Simulation summary

According to DFT (r2SCAN), the (100) surface plane of O16 Ru7 Ti1 (Immm) has a H2O adsorption energy using the regularized-restored SCAN (r²SCAN) functional of -1.25 eV, a NH3 adsorption energy using the regularized-restored SCAN (r²SCAN) functional of -1.72 eV and a H2O adsorption energy minus NH3 adsorption energy with the r2SCAN meta-GGA functional of 0.475 eV.
According to DFT (r2SCAN), the (100) surface of Ca2AgIn (Pmma) has a H2O adsorption energy using the regularized-restored SCAN (r²SCAN) functional of -0.84 eV, a NH3 adsorption energy using the regularized-restored SCAN (r²SCAN) functional of -0.85 eV and a H2O adsorption energy minus NH3 adsorption energy with the r2SCAN meta-GGA functional of 0.013 eV.
According to DFT (r2SCAN), the (10-14) surface plane of Ag4 As2 Ba1 (R-3m) (slab: large) has a H2O adsorption energy using the regularized-restored SCAN (r²SCAN) functional of -0.76 eV, a NH3 adsorption energy using the regularized-restored SCAN (r²SCAN) functional of -0.54 eV and a H2O adsorption energy minus NH3 adsorption energy with the r2SCAN meta-GGA functional of -0.217 eV.
At the DFT (r2SCAN) level, the (001) surface plane of Ir2 Mo1 (Cmcm) (slab: large) shows a H2O adsorption energy using the regularized-restored SCAN (r²SCAN) functional of -0.90 eV, a NH3 adsorption energy using the regularized-restored SCAN (r²SCAN) functional of -1.32 eV and a H2O adsorption energy minus NH3 adsorption energy with the r2SCAN meta-GGA functional of 0.421 eV.
At the DFT (r2SCAN) level, the (110) surface of Y2AgTl (Fm-3m) shows a H2O adsorption energy using the regularized-restored SCAN (r²SCAN) functional of -1.14 eV, a NH3 adsorption energy using the regularized-restored SCAN (r²SCAN) functional of -1.13 eV and a H2O adsorption energy minus NH3 adsorption energy with the r2SCAN meta-GGA functional of -0.014 eV.
According to DFT (r2SCAN), Y4Al2O9 (P21/c) (remark: −1.40 eV on another face) has a H2O adsorption energy using the regularized-restored SCAN (r²SCAN) functional of -1.18 eV.
According to DFT (r2SCAN), the (001) surface of Co2PS3 (P21) has a H2O adsorption energy using the regularized-restored SCAN (r²SCAN) functional of -0.69 eV, a NH3 adsorption energy using the regularized-restored SCAN (r²SCAN) functional of -0.93 eV and a H2O adsorption energy minus NH3 adsorption energy with the r2SCAN meta-GGA functional of 0.234 eV.
At the DFT (r2SCAN) level, the (10-10) surface plane of Cu1 Ge1 La3 S7 (P6_3) shows a H2O adsorption energy using the regularized-restored SCAN (r²SCAN) functional of -1.23 eV.
According to DFT (r2SCAN), the (10-11) surface plane of Co5 U1 (R-3m) has a H2O adsorption energy using the regularized-restored SCAN (r²SCAN) functional of -0.80 eV, a NH3 adsorption energy using the regularized-restored SCAN (r²SCAN) functional of -1.19 eV and a H2O adsorption energy minus NH3 adsorption energy with the r2SCAN meta-GGA functional of 0.393 eV.
According to DFT (r2SCAN), the (0001) surface plane of L11 NiCu has a H2O adsorption energy using the regularized-restored SCAN (r²SCAN) functional of -0.48 eV.
According to DFT (r2SCAN), the (0001) surface plane of Al1 Co5 (P-62m) has a H2O adsorption energy using the regularized-restored SCAN (r²SCAN) functional of -0.51 eV, a NH3 adsorption energy using the regularized-restored SCAN (r²SCAN) functional of -0.85 eV and a H2O adsorption energy minus NH3 adsorption energy with the r2SCAN meta-GGA functional of 0.343 eV.
According to DFT (r2SCAN), Ag1 Ba1 (Pnma) has a H2O adsorption energy using the regularized-restored SCAN (r²SCAN) functional of -0.75 eV, a NH3 adsorption energy using the regularized-restored SCAN (r²SCAN) functional of -0.54 eV and a H2O adsorption energy minus NH3 adsorption energy with the r2SCAN meta-GGA functional of -0.211 eV.